First-principles data

r²SCAN+rVV10 predicts that P-3m1 TiSe2(0001) on P63/mmc GaS(0001) (remark: this method failed a lab check: work of separation) has an interface separation energy of 0.292 J m⁻².